Calculated properties

4H-SiC, vacancy–oxygen defect pair (Va_Si–Oᵢ), at the h site of Si, total magnetic moment 0 μ_B for q = 0 and 1 μ_B for q = -1; HSE06 (remark: the same atoms are lower as another defect; the spin is unsure; may be a broken-symmetry spin state); transition level above valence band (0/-1): 2.02 eV; transition level below conduction band (0/-1): 1.12 eV
aqueous reaction of water with the SiGe model cluster GeH₂F-SiH₃ that breaks the Ge–Si bond, 3 additional explicit water molecules, pure water, direct pathway without an adduct; DLPNO-CCSD(T)/CBS//B3LYP-D4 plus ωB97M-V/SMD solvation (remark: this method missed its lab check; ωB97M-V's barriers for Ge and SiGe are far above those from measured etch rates); Gibbs energy barrier at 25 °C (largest rise from the reactants or any minimum reached first): 182.7 kJ/mol; log10 of the Eyring rate per bond in s⁻¹ (25 °C, in pure water): -19.2
the gas-phase protolysis Pt(MeCp)(CH3)3 + PH3 → Pt(CH3)3(PH2) + MeCpH, MeCpH: 1-methylcyclopentadiene; ωB97M-V//ωB97X-D3(BJ); Eckart tunneling factor at the highest transition state (100 °C): 1; Eckart tunneling factor at the highest transition state (200 °C): 1; Eckart tunneling factor at the highest transition state (300 °C): 1; Eckart tunneling factor at the highest transition state (400 °C): 1
ferroelectric orthorhombic HfO₂, lanthanum–tantalum defect pair (La_Hf–Ta_Hf), charge -3, spin 1/2, about C1 symmetry, nucleus: O with 4 Hf at 2.13 to 2.26 Å, 3.67 Å from the atom with the most spin; HSE06 (remark: the electron may be partly the host's own); principal ¹⁷O hyperfine value (smallest in size): -3.25 MHz; principal ¹⁷O hyperfine value (middle in size): -3.33 MHz; principal ¹⁷O hyperfine value (largest in size): -7.36 MHz; core-polarization part of the isotropic ¹⁷O hyperfine coupling: 0.69 MHz
gas-phase protolysis MoO2(acac)2 + CH3OH → MoO2(CH3O)(acac) + Hacac, Hacac: acetylacetone (enol), acac: acetylacetonate; PW6B95-D3(BJ)//ωB97X-D3(BJ) (remark: the same calculation in ωB97M-V missed its lab check on transition metals' reaction enthalpies); reaction enthalpy at 298 K: 22.3 kJ/mol
a-SiO₂ slab with a surface OH concentration of 4.1 per nm², reaction (O)2Al(OiPr)* + H2O → (O)2Al(OH)* + iPrOH (co-reactant's ligand exchange; following O-H* + AlMe2(OiPr) → O-AlMe(OiPr)* + CH4 and then O-H* + O-AlMe(OiPr)* → (O)2Al(OiPr)* + CH4; the grafted Al is bonded to two O, one OH and one Si of the surface), computational cell spanning 1.45 nm^2; r²SCAN+rVV10 (remark: one patch of a glass that a learned potential made); H-O distance at the transition state (a bond that the reaction forms): 1.29 Å; Al-O distance at the transition state (a bond that the reaction forms): 1.84 Å; O-H distance at the transition state (a bond that the reaction breaks): 1.19 Å; Al-O distance at the transition state (a bond that the reaction breaks): 1.79 Å; lower bound on the transition state's imaginary frequency: 969 cm-1
amorphous multicomponent oxide with In, Ga and Zn cations in a mole ratio of 3:2:1, Zn atom (bonded to 5 O; 3.54 Å from the defect) at an O vacancy holding one H (charge +1; as H on metal; the missing O was bonded to 1 In and 2 Ga; nearest metals Ga at 1.7 Å, Ga at 2.1 Å, In at 2.5 Å, Ga at 3.0 Å and Zn at 3.6 Å); r2SCAN (remark: not checked against measurements; a learned potential made the glass; without the cell's charged background, about 0.2 eV higher per unit of positive charge; with the core hole its sign may differ); initial-state Zn 1s binding-energy shift (relative to its element's mean in the defect-free film): 0.30 eV; initial-state Zn 1s binding-energy shift (relative to the same atom without the defect): 0.11 eV
bilayer of GaSe-type Ga2SSe (Se-Ga-Ga-S from the bottom) on PtSe2 in AbC BccB stacking, registry given bottom first, anions in caps, strained to a shared lattice constant a; r²SCAN+rVV10 (remark: not checked against measurements); theoretical band gap: 1.42 eV
gaseous TeCl(OMe), name: chloro(methoxo)tellurium; G0W0@ωB97X-D3(BJ)//ωB97X-D3(BJ); binding energy of occupied level 1 (counted from the highest, with levels of like energy grouped): 8.4 eV
gaseous LaCp2(SH), name: bis(cyclopentadienyl)(sulfanyl)lanthanum; ωB97M-V without VV10//ωB97X-D3(BJ) (remark: not checked against measurements); mean static electronic polarizability: 25.6 Å³
hafnon (HfSiO₄), titanium–vacancy defect pair (Ti_Hf–Va_Si), charge -1, spin 1/2, about C2v symmetry, nucleus: Si with 4 O at 1.62 to 1.64 Å, 3.36 Å from the atom with the most spin, mean of 2 alike; HSE06 (remark: the isotropic part lacks core polarization); isotropic ²⁹Si hyperfine coupling a: 0.18 MHz; axial ²⁹Si hyperfine coupling b (A∥ = a + 2b): -0.38 MHz
amorphous In-Ga oxide (In:Ga = 1:5), In atom (bonded to 5 O; 3.82 Å from the defect) at interstitial H (charge -1; as H on metal; nearest metals In at 1.8 Å, In at 2.0 Å, Ga at 2.8 Å, Ga at 2.8 Å and In at 3.2 Å); r2SCAN (remark: not checked against measurements; a learned potential made the glass; usually not the lowest form at this charge; includes a lasting rearrangement of the glass; without the cell's charged background, about 0.2 eV higher per unit of positive charge; with the core hole its sign may differ); initial-state In 1s binding-energy shift (relative to its element's mean in the defect-free film): 0.34 eV; initial-state In 1s binding-energy shift (relative to the same atom without the defect): -0.07 eV